Formula  Symmetry  Case  Functional  Remark  Result
ZrMgSc2  P4/mmm  (100)-oriented surface, terminated by 2 Sc over MgZr  r2SCAN meta-GGA  -  vacuum work function 2.97 eV
CuY2KS4  Cmcm  (130)-oriented surface, terminated by half a layer of Cu over K, from the bulk band edges  r2SCAN meta-GGA  -  valence band maximum below the vacuum level 4.28 eV
C15 Cr2Ti  -  (111)-oriented surface, terminated by Ti over Cr  r2SCAN meta-GGA  -  vacuum work function 3.54 eV
Cu2AgPS4  I-42m  Mg_Cu  r²SCAN with HSE06 band edges  further charges may be stable  transition level (+/-) above Ev 1.98 eV; transition level (+/-) below Ec 0.55 eV
Pt2Bi2O7 pyrochlore  -  F_O, 8a site (0.12, 0.12, 0.12), in equilibrium with the host's decomposition products  r²SCAN with HSE06 band edges  further charges may be stable  defect formation enthalpy with the Fermi energy at midgap 1.07 eV
CdIn2SnAs4  I-42m  (001) surface, ending in CdSn over 2 As and, on the other side, ending in 2 As over 2 In  r²SCAN+rVV10  -  average surface energy 0.86 J/m²; half the trace of the mean surface stress tensor (tensile positive) 0.7 N/m
Ga2TeS2  Cc  F_S, on the 4a site, fractional coordinates 0.19, 0.09, 0.61  HSE06 hybrid DFT  -  transition level (+/-) above Ev 1.63 eV; transition level (+/-) below Ec 0.90 eV
Ag2CeGe2  I4/mmm  (103)-oriented surface, terminated by Ag over Ge  r2SCAN meta-GGA  -  mean in-plane tensile surface stress 0.8 N/m
β-Mg2P2O7  -  (010)-oriented surface, terminated by Mg over 2 O  r2SCAN meta-GGA  -  surface relaxation Δz of the outer Mg atoms (relative to the slab center, outward positive) -0.28 Å
In2BaAs2  P2/m  (210)-oriented surface, terminated by In over 2 In  r²SCAN+rVV10  -  surface energy 0.55 J/m²
BiAl2S4  P4/nnc  Cl on S's site  r²SCAN with HSE06 band edges  further charges may be stable  transition level (+/-) above Ev 2.51 eV; transition level (+/-) below Ec 0.86 eV
alpha-AlNa3H6  -  (10-1)-oriented surface, terminated by H over H, H and Na3Al  r2SCAN meta-GGA  -  surface energy 0.48 J/m²
In2Ba3P4  C2/c  Sn_In  r²SCAN+rVV10 with HSE06 band edges  -  N_unpaired (q = +1) 0.00; N_unpaired (q = 0) 1; N_unpaired (q = -1) 0.00; N_unpaired (q = -2) 1
CaH4As2O8  P-1  (1-10)-oriented surface, terminated by H over O, from the bulk band edges  HSE06 hybrid DFT  -  electron affinity χ 2.53 eV
ScAgP2Se6  P-31c  S_Se, under the most favorable growth conditions for the defect  r²SCAN+rVV10 with HSE06 band edges  further charges may be stable  defect formation enthalpy with the Fermi energy at midgap 0.04 eV
CoFe6Si  P4/mmm  (101)-oriented surface, terminated by half a layer of Fe over 2 Fe and 2 Fe and, on the other side, terminated by half a layer of Fe over CoSi  r2SCAN meta-GGA  -  average surface energy 2.58 J/m²; half the trace of the mean surface stress tensor (tensile positive) 1.6 N/m
Al2CoO4  Fd-3m  (110)-oriented surface, terminated by half a layer of Al over O, from the bulk band edges  HSE06 hybrid DFT  -  electron affinity χ 1.59 eV
HfBa2Se2S2  I4/mmm  Al_Hf  r²SCAN+rVV10 with HSE06 band edges  further charges may be stable  300 K emission peak width (FWHM) for capture of a CBM electron by the 0 charge state 0.41 eV
Sc0.5In0.5NbO4  P2/c  random alloy  HSE06 hybrid DFT  -  conduction band edge near k = (0.44, 0, 0.47) relative to the VBM 5.31 eV; conduction band edge near k = (0.49, 0.5, 0.25) relative to the VBM 5.40 eV; conduction band edge near k = (0.37, 0, 0.05) relative to the VBM 5.44 eV; conduction band edge near k = (0.49, 0.31, 0.03) relative to the VBM 5.45 eV; band gap to the lowest conduction band at (0.5, 0, 0) on the Brillouin zone boundary 5.49 eV
V2O5  C2/m  S on O's site, site 4i at 0.15 0 0.48  r²SCAN+rVV10 with HSE06 band edges  further charges may be stable  E_ZPL (hole capture, initial charge +2) 1.94 eV; structural relaxation energy after a defect of charge +2 captures a hole 0.86 eV; ⟨ħω⟩ (h⁺ capture, initial q = +2) 67 meV; lower limit on the Huang–Rhys factor for hole capture by a center of charge +2 12.9; classical barrier height Eb for nonradiative h⁺ capture at q = +2 0.34 eV; Eem (radiative h⁺ capture, initial charge +2) 1.08 eV
BaCN2  R-3c  (10-10)-oriented surface, terminated by N over Ba, from the bulk band edges  r2SCAN meta-GGA  -  electron affinity χ 1.68 eV
As2Se3  C2/m  F_Se, 4i position, fractional coordinates 0.27, 0, 0.33  r²SCAN+rVV10 with HSE06 band edges  -  ZPL energy for electron capture by the 0 charge state 0.80 eV; relaxation energy for electron capture in charge state 0 0.43 eV; mean energy of the phonons coupled to electron capture by a center of charge 0 14 meV; Huang–Rhys factor S (lower bound, electron capture, q = 0) 30.8; classical electron capture barrier ΔEb (initial charge 0) 0.08 eV; PL band maximum ħω_max for radiative capture of a CBM electron in charge state 0 0.36 eV
Na2TiGeO5  P4/nmm  (001) surface, ending in half a plane of Na over O  r2SCAN meta-GGA  -  surface energy 0.71 J/m²
CuC4NH3I  P-1  -  r²SCAN+rVV10  -  shortest C–H bond length 1.08 Å; shortest C–N bond length 1.33 Å; shortest Cu–N bond length 2.00 Å; shortest Cu–I bond length 2.59 Å
Mg3Ni20P6  Fm-3m  -  r2SCAN meta-GGA  -  V/N 11.5 Å³/atom
Zn4CdSe5  I-4m2  Al_Zn, Wyck. 4e, frac. coords 0 0 0.39, defect's lowest-energy growth limit  r²SCAN with HSE06 band edges  -  formation energy at the VBM for charge state +1 -1.41 eV; formation energy at the VBM for charge state 0 0.69 eV
3C-SiC  F-43m  Co_Si, under the most favorable growth conditions for the defect  r²SCAN with HSE06 band edges  -  defect formation enthalpy with the Fermi energy at midgap 3.48 eV
Sb8Se3S9  P-1  Va_Se, 2i position, fractional coordinates 0.27, 0.3, 0.29  r²SCAN+rVV10 with HSE06 band edges  further charges may be stable  transition level (2+/0) above Ev 0.98 eV; transition level (2+/0) below Ec 0.70 eV
Pt2Sr2Ge  Fdd2  (111)-oriented surface, terminated by half a layer of SrPt over Sr  r2SCAN meta-GGA  -  average surface energy 0.85 J/m²; half the trace of the mean surface stress tensor (tensile positive) 1.3 N/m
Pt3Ge  I4/mcm  (101)-oriented surface, terminated by Pt over PtGe  r2SCAN meta-GGA  -  vacuum work function 5.31 eV
ZnGa2SiAs4  I-42m  -  r²SCAN with HSE06 band edges  -  Fermi-level limit for hole doping measured upward from the top of the valence band -0.01 eV; n-type doping limit below the CBM 0.70 eV
alpha-Al2O3  -  Hf_Al  HSE06 hybrid DFT  some electrons of Hf_Al(-2) may be the host's own  double acceptor level (-/2-) above Ev 7.98 eV; double acceptor level (-/2-) below Ec 0.13 eV